DFT results

Task: estimate the harmonic transition-state theory on optB88-vdW//rev-vdW-DF2 result for the reaction SiF2N(CH3)2* → SiFN(CH3)2* + F* on Si/Ti-terminated Ti5Si3(0001) (remark: the same calculation in rev-vdW-DF2 missed its lab check on barriers; the program warned about an electronic state; the barrier may be too low, as DFT didn't follow the whole path).
Answer: log10 of the forward rate constant in s⁻¹ (200 °C) 7.0, log10 of the forward rate constant in s⁻¹ (300 °C) 8.0, log10 of the forward rate constant in s⁻¹ (400 °C) 8.7 and log10 of the backward rate constant in s⁻¹ (300 °C, per site at unit coverages) 0.3